formula, symmetry, theory, lightness in the CIE L*a*b* color space, a* value, CIELAB b*, CIELAB chroma C*
MnCoIr6, No. 123, r2SCAN, 87, 1, -2, 2
HfAuZn, No. 187, r2SCAN, 80, 1, 5, 5
YNiIr2Al4, R-3m, r2SCAN, 77, -4, 7, 8
La2Au4InSi3, No. 115, r2SCAN, 79, -2, 4, 5
SrRhPd2Ga4, No. 166, r2SCAN, 78, -3, 17, 17
Ti2V3Mn, No. 166, r2SCAN, 83, 1, 3, 3
Ni12SnB5, No. 71, r2SCAN, 81, -1, 5, 5
Mg2ZnSi2, P-1, r2SCAN, 80, 0.00, -6, 6
Sr3Mg4Au4, No. 71, r2SCAN, 86, 2, 8, 8
AgAu5Zn, No. 123, r2SCAN, 94, -5, 25, 25
PtAuSb, No. 12, r2SCAN, 84, 0.00, 7, 7
CaLaRhAu, No. 38, r2SCAN, 78, 0.00, 3, 3
Zn6As5, No. 167, r2SCAN, 72, -3, -5, 6
SrNi2In3, Cmcm, r2SCAN, 75, 3, -3, 5
BaAg6Sn2, No. 123, r2SCAN, 82, -3, 3, 4
Sr2AgIn3, No. 8, r2SCAN, 82, -2, 5, 5
Rh4SnAs3, Imm2, r2SCAN, 76, 0.00, 5, 5
MgInGa6, No. 123, r2SCAN, 96, 0.00, 0.00, 0.00
HSeF, No. 1, r²SCAN+rVV10, 65, 3, 8, 8
W3NiP4, Pm, r2SCAN, 76, 0.00, 3, 3
La2Pd4SnP3, No. 115, r2SCAN, 74, -3, 6, 6
Rh2PtZn, No. 119, r2SCAN, 85, 3, -2, 3
PdPt4S8, No. 166, r2SCAN, 70, -1, -2, 2
La2Ir4As3P, P-4m2, r2SCAN, 73, 2, 5, 6